Computed values

CuNiSbS3 in P212121, +0.5% biaxial strain in the (001) plane by DFT-r2SCAN -> volume 18.8 Å³/atom
SnMgSe$_2$ in C2/m, No. 12 by DFT-PBEsol -> volume 23.6 Å³/atom
marcasite-type cobalt pernitride by DFT-r2SCAN -> volume 7.6 Å³/atom
IrBa$_2$C$_6$ in Fm$\bar{3}$m, No. 225 by DFT-PBEsol -> volume 12.7 Å³/atom